Calculated properties

crystal & symmetry & theory & result \\
\hline
trigonal ScInYN3 & P3m1, no. 156 & rSCAN & computed band-gap energy 1.5 eV \\
hexagonal Mo3ZrN4 & P-6m2, no. 187 & SevenNet-0 (machine-learned potential) & E_f -0.6 eV per atom \\